Computed values

We ran r2SCAN on r2SCAN+rVV10 geometries on intact adsorbed H2O on TiO2(101) (anatase, clean surface) (coverage 0.86 × 10¹⁴ cm⁻²) and found that its E_vac(with adsorbate) − E_vac(without adsorbate) is -0.23 eV.

When Mg on B's site next to interstitial H in BN (F-43m) (charge -2, Cs symmetry, local vibrational mode: the 3rd highest of 3, a bend or wag of H across its bond to B) is calculated with DFT-r2SCAN, the KE(defect H)/KE(mode) is 0.92 and the angular deviation from ⟨110⟩ of the motion of the hydrogen atom in the defect is 0 degrees.

We ran RPBE on fcc Ir Σ3(112)[1-10] symmetrical tilt grain boundary with Mo solute (Γ = 1/0.72 atoms/nm²) (remark: the same calculation in r2SCAN missed its lab check) and found that its solute segregation energy to the lowest-energy site from a substitutional site in bulk Ir (negative if bound) is 0.08 eV.

We ran r2SCAN molecular dynamics on the recoil ejection of Mg from the surface of MgO(100) with each replaced O exchanged for 2 F, 5.7 per nm², starting from the bare surface (out-of-plane outward kick to Mg, recoil energy 13.44 eV, surface bonds 1 Mg-O and 4 Mg-F, 0.16 Å below the highest atom, 1.41 nm² cell, T 0 K, one MD run) and found that its pull-back force on Mg at 5.29 fs is 3.10 eV/Å, its pull-back force on Mg at 10.91 fs is 4.95 eV/Å, its pull-back force on Mg at 16.14 fs is 4.77 eV/Å, its pull-back force on Mg at 23.41 fs is 3.99 eV/Å, its pull-back force on Mg at 32.16 fs is 2.82 eV/Å and its pull-back force on Mg at 40.87 fs is 2.06 eV/Å.

When the etch step (*Si)Ge(OH)3 + H2O(g) → *SiH + Ge(OH)4(g) (H2O breaking the last Ge-Si back bond; once the site has reacted with 2 H2O) on Si0.5Ge0.5(100)-(2×1), with one H on each dimer atom (at the Ge that starts bonded to O at 1.78, O at 1.79, O at 1.80 and Si at 2.39 Å, whose 2.39 Å bond breaks, 1.22 nm² cell) is calculated with r2SCAN+rVV10 (remark: not checked against measurements; one random arrangement of the alloy), the reactant adsorption energy (negative if bound) is -0.50 eV.

When gaseous Sn(SMe)4 (name: tetrakis(methanethiolato)tin) is calculated with G0W0@ωB97X-D3(BJ)//ωB97X-D3(BJ) (remark: not checked against measurements), the negative of the energy of occupied level 8 relative to vacuum, counted from the highest, degenerate levels grouped is 14.8 eV, the negative of the energy of occupied level 9 relative to vacuum, counted from the highest, degenerate levels grouped is 15.2 eV, the negative of the energy of occupied level 10 relative to vacuum, counted from the highest, degenerate levels grouped is 16.0 eV, the negative of the energy of occupied level 11 relative to vacuum, counted from the highest, degenerate levels grouped is 20.1 eV, the negative of the energy of occupied level 12 relative to vacuum, counted from the highest, degenerate levels grouped is 20.8 eV and the negative of the energy of occupied level 13 relative to vacuum, counted from the highest, degenerate levels grouped is 24.0 eV.

We ran PBEsol on r2SCAN geometries on an Os dopant on a W site (OsW) in tungsten mononitride (WN) (Pm-3m) (remark: not checked against measurements) and found that its defect formation energy of dissolved Os, chemical potentials fixed by bulk Os and bulk W is 1.75 eV.

We ran r2SCAN+rVV10 on ZrCl4 adsorbed on Co(0001), with a full layer of H in fcc hollows (coverage 1.19 per nm², intact) and found that its Bader charge on the adsorbate (net, positive for electron loss) is -0.02 e, its Φ(with adsorbate) − Φ(without adsorbate) is 0.04 eV and its adsorbate magnetic moment, Hirshfeld spin analysis, magnitude is 0.00 μB.

We ran r2SCAN+rVV10//rev-vdW-DF2 on the ALD surface step NH3* + F* → NH2* + HF* on Ru(0001) with 11.8 nm⁻² of preadsorbed F (simulation cell of 1.02 nm² in the surface plane) (remark: the same calculation in rev-vdW-DF2 missed its lab check on clean surfaces' barriers; it binds differently on the clean surface) and found that its difference in gas-referenced transition-state energy between the covered and clean surfaces (covered − clean) is 0.91 eV.

We ran transition-state theory on rev-vdW-DF2//r2SCAN+rVV10 on the etch step (*N)2(*NH)SiCl + HF(g) + H2O(g) → (*N)2SiClF···*NH2 + H2O(g) (HF adding across the Si-N back bond (to *NH), with H2O as the proton's relay) on (0001) surface of β-Si3N4 terminated by NH2 (6.0 nm⁻²) and NH (6.0 nm⁻²) (periodic slab with a lateral area of 1.50 nm²) (remark: r2SCAN+rVV10 missed its lab check on barriers) and found that its log₁₀ of the surface reaction rate constant k (s⁻¹) from the adsorbed state at 25 °C is -13.1, its log₁₀ of the surface reaction rate constant k (s⁻¹) from the adsorbed state at 250 °C is -2.2 and its log₁₀ of the surface reaction rate constant k (s⁻¹) from the adsorbed state at 600 °C is 3.7.

We ran r2SCAN on r2SCAN+rVV10 geometries on an O atom (in C6H14O3V; bonded to C and V; one of 2 alike) of the adsorbed product of the step Si-H* + VO(OiPr)3 → Si-VO(OiPr)2* + iPrOH on silicon (100) surface in the 2×1 reconstruction with one hydrogen atom bonded to each dimer atom (coverage 0.85 × 10¹⁴ cm⁻²) (remark: the product may have lower forms) and found that its O Bader charge (ground state) is -1.08 e.

When an ordered monolayer of the sulfonic acid C4H10O3S (R-SO3H → RSO3* + ½ H2, R = butyl) on clean Ni(111) single-crystal surface (1-molecule cell, 4.81 molecules/nm²) is calculated with BEEF-vdW on rev-vdW-DF2 geometries (remark: this kind of calculation missed its lab check; such changes were mostly too negative), the overlayer-induced change in work function ΔW is -0.46 eV.